DFT results

- silicon (100) surface (2×1) whose dimers each carry one hydrogen atom and one OH group, with all the groups on the same side of the row, surface Si atom (bonded to O and 2 Si, and to Cl of the adsorbate; 1.5 Å below the adsorbate-free surface's top heavy atom) beside reacted SnCl4 (split into Cl3Sn (on Si) and Cl (on Si)), adsorption density 0.85 nm⁻²: r2SCAN+rVV10 (remark: the surface is metastable, as it has a lower form; other products may be lower) bond distance R(Si–O) 1.65 Å, Si-Si bond distance 2.34 Å, r(Si_surf–Cl_ads) 2.08 Å